Simulation summary

Q: What does one-shot HSE06 on r²SCAN+rVV10 orbitals and geometries give for an isolated slab with 6 metal-atom layers built from bulk P21/c Hf0.5Zr0.5O2 in the (-111) orientation (Hf and Zr in alternate planes, with 2 H2O taken up on each face, doped with 1 Ti for Hf per 44 Å² cell, dopants in the outermost cation layer at the face with the higher vacuum level before doping) (remark: the same calculation in r2SCAN+rVV10 missed its lab check)?
A: The segregation energy from the film's middle (negative if favorable) is -0.148 eV per Ti.